Simulation summary

orthorhombic Sr6IrRh (Amm2, orthorhombic) | HSE06 | near-Fermi-level density of states (DOS, window half-width ≈ 0.4 eV): 0.498 states/eV per atom